DFT results

With r²SCAN+rVV10, we obtain for Cd2Ga3As3Se2 (Imm2) a magnetization M of 0.00 μB/atom.
With r²SCAN+rVV10, we obtain for V₃In₂Cl₈ (R3̄m) (remark: the magnetic order is undecided) a magnetization M of 0.00 μB/atom.
With DFT (r2SCAN), we obtain for BiLiSe₂ (Fd3̄m) a magnetization M of 0.00 μB/atom.
With DFT (r2SCAN), we obtain for InK₃O₃ (C2/m) a magnetization M of 0.00 μB/atom.
With r²SCAN+rVV10, we obtain for Ge₃SbTe₅ (P3m1) a magnetization M of 0.00 μB/atom.
Calculations on AlIn₂Mg₃P₃Se₂S (Pmn2₁) with DFT (r2SCAN) yield a magnetization M of 0.00 μB/atom.
Calculations on MgTeO₃ (Pnma) with DFT (PBEsol) yield a magnetization M of 0.00 μB/atom.
Calculations on Sn₂TeSe (R3̄m) with r²SCAN+rVV10 yield a magnetization M of 0.00 μB/atom.
Calculations on InMo₅B₅ (I4̄m2) with DFT (r2SCAN) yield a magnetization M of 0.00 μB/atom.
Calculations on Ga₂BAs₃ (P4₂/mnm) with DFT (r2SCAN) yield a magnetization M of 0.00 μB/atom.
Calculations on Lu₂BiScB₄O₁₂ (P1) with DFT (r2SCAN) yield a magnetization M of 0.00 μB/atom.
With DFT (r2SCAN), we obtain for Ti₂ScCuS₆ (P1) a magnetization M of 0.00 μB/atom.
Calculations on La2Pb5Sn3 (Cmmm) with DFT (r2SCAN) yield a magnetization M of 0.00 μB/atom.
Calculations on V₂Be₂O₇ (P1̄) with r²SCAN+rVV10 yield a magnetization M of 0.00 μB/atom.
With DFT (r2SCAN), we obtain for PtPd₆GeTe₂ (I4mm) a magnetization M of 0.00 μB/atom.
With DFT (r2SCAN), we obtain for Hg₂Cu₃Pd₂ (I4mm) a magnetization M of 0.00 μB/atom.
With r²SCANh, we obtain for NbTaO₅ (Pnma) a magnetization M of 0.00 μB/atom.
With r²SCAN+rVV10, we obtain for UMgO₂Cl₄ (C2/m) a magnetization M of 0.00 μB/atom.
With r²SCAN+U, we obtain for Ba7ZnFe8As16O44 (Pm) a magnetization M of 0.00 μB/atom.
With r²SCAN+rVV10, we obtain for Li7O2Cl3 (I4/mmm) a magnetization M of 0.00 μB/atom.
With DFT (r2SCAN), we obtain for Li2Al2VO5 (P-1) a magnetization M of 0.00 μB/atom.
Calculations on La2Ta2O7Cl2 (P42/m) with DFT (PBEsol) yield a magnetization M of 0.00 μB/atom.
With r²SCAN+rVV10, we obtain for InLiO₂ (Pnma) a magnetization M of 0.00 μB/atom.
Calculations on IrLa₂Te (R3̄m) with r²SCAN+rVV10 yield a magnetization M of 0.00 μB/atom.
Calculations on TcTaSn₁₆Zr₆O₄₈ (P3̄1m) with DFT (r2SCAN) yield a magnetization M of 0.00 μB/atom.
Calculations on HfAsS (P4/nmm) with DFT (r2SCAN) yield a magnetization M of 0.00 μB/atom.
Calculations on HfTa2C3 (P63/mcm) with DFT (r2SCAN) yield a magnetization M of 0.00 μB/atom.
With r²SCAN+U, we obtain for MoV₂TiO₁₀ (P2₁) a magnetization M of 0.00 μB/atom.
Calculations on ScPt2Cd (Fm-3m) with DFT (r2SCAN) yield a magnetization M of 0.00 μB/atom.
With DFT (r2SCAN), we obtain for Ba4Pb2Ga3Ta3O18 (Imm2) a magnetization M of 0.00 μB/atom.
With DFT (r2SCAN), we obtain for Ni₄ScLa (F4̄3m) a magnetization M of 0.00 μB/atom.
With r²SCAN+rVV10, we obtain for SrLuMgGa2S6F (P312) a magnetization M of 0.00 μB/atom.